Compound	Case	Theory	Remark	Result
cyclo[CCCH2CHCHCHCHCH]* → cyclo[CCCH2CHCCHCHCH]* + H* on Rh(100)	-	RPBE//rev-vdW-DF2	-	activation barrier from the adsorbed reactant 0.61 eV
MoO2I2* → MoO2I* + I* on Mo(110) precovered with 7.1 CH3/nm²	periodic surface cell of 1.12 square nanometres	optB88-vdW//rev-vdW-DF2	the same calculation in rev-vdW-DF2 missed its lab check on clean surfaces' barriers; the barrier may be too high, as the path starts above the reactants' lowest state; the saddle has no imaginary mode on a rigid slab; DFT didn't follow the whole path	activation barrier from the adsorbed reactant 0.80 eV; energy of the transition state relative to the gas-phase reactant -2.43 eV; energy of the transition state less that on the clean surface, both relative to the gas 3.42 eV
NiCl2* → NiCl* + Cl* on Al/Ni-terminated NiAl(110) with 3.2 preadsorbed CH3CH(CH2)CH3 per nm²	periodic surface cell of 0.94 square nanometres	rev-vdW-DF2	this method missed its lab check on clean surfaces' barriers; it may split as it lands	activation barrier from the adsorbed reactant 0.40 eV
reaction TaCp2(NH)* → TaCp2N* + H* on N-terminated ε-TaN(10-11)	-	r2SCAN+rVV10//rev-vdW-DF2	the same calculation in rev-vdW-DF2 missed its lab check	activation barrier from the adsorbed reactant 1.53 eV
the reaction Ir(MeCp)(cod)* → Ir(cyclo[CCH2CH2CHCHCH2CH2CH])(MeCp)* + H* on Ir(211)	cod: 1,5-cyclooctadiene	rev-vdW-DF2	this method missed its lab check; an adsorbate's ring lies on the surface, and has nearly left its metal	activation barrier from the adsorbed reactant 0.33 eV
reaction TiCpCl3* → TiCpCl2* + Cl* on Si-terminated C54-TiSi2(111) precovered with 5.1 I per nm²	periodic surface cell of 1.36 square nanometres	r2SCAN+rVV10//rev-vdW-DF2	the same calculation in rev-vdW-DF2 missed its lab check on clean surfaces' barriers	activation barrier from the adsorbed reactant 0.56 eV
Al(C2H5)3* → Al(C2H5)2* + C2H5* on the (001) face of θ-CuAl2, Al-terminated, with 2.2 hfac nm⁻² preadsorbed	1.83 nm² cell, hfac: hexafluoroacetylacetonate	rev-vdW-DF2	this method missed its lab check on clean surfaces' barriers; the layer rearranges into a lower form than its reference; the barrier may be too high, as the path starts above the reactants' lowest state; the surface itself rearranges; counts from the reactant's rearranged layer; the top may be too high, as its layer is in a higher form than the reactant's; the search may have missed a lower arrangement of the layer; only an estimate, as no saddle converged	activation barrier from the adsorbed reactant 0.44 eV
decomposition of Ni(CO)4* to Ni(CO)3* + CO* on Si-terminated NiSi2(111) with an overlayer of 15.6 Si atoms nm⁻²	periodic surface cell of 1.15 square nanometres	RPBE//rev-vdW-DF2	the reactant is unbound in this method, so this means little	activation barrier from the adsorbed reactant 1.08 eV
SiI2N(CH3)2* → N(CH3)2* + SiI2* on the Mo/Si-terminated tetragonal MoSi2(110) surface	-	rev-vdW-DF2	this method missed its lab check; an adsorbate has partly split; the barrier may be far too high, as the path may not begin at the reactant's lowest pose	activation barrier from the adsorbed reactant 1.23 eV
reaction NiCp(NO)* → Ni(Cp)* + NO* on Ni/Si-terminated NiSi(111) precovered with 2.6 H per nm²	periodic surface cell of 1.16 square nanometres	optB88-vdW//rev-vdW-DF2	the same calculation in rev-vdW-DF2 missed its lab check on clean surfaces' barriers; the layer rearranges into a higher form than its reference, and a lower one may exist	activation barrier from the adsorbed reactant 0.22 eV; energy of the transition state relative to the gas-phase reactant -2.15 eV; energy of the transition state less that on the clean surface, both relative to the gas 0.42 eV
reaction Ru(cod)(CO)3* → Ru(cyclo[CCH2CH2CHCHCH2CH2CH])(CO)3* + H* on Ru(0001) precovered with 1.3 cod per nm²	1.59 nm² cell, cod: 1,5-cyclooctadiene	r2SCAN+rVV10//rev-vdW-DF2	the same calculation in rev-vdW-DF2 missed its lab check on clean surfaces' barriers; an adsorbed state may be short-lived; only an estimate, as no saddle converged	activation barrier from the adsorbed reactant 0.61 eV
c-[C(CH3)(O)CHCHCHCH]* → CH3C(O)CHCHCHCH* on Pt(111)	-	r2SCAN+rVV10//rev-vdW-DF2	the same calculation in rev-vdW-DF2 missed its lab check	activation barrier from the adsorbed reactant 0.89 eV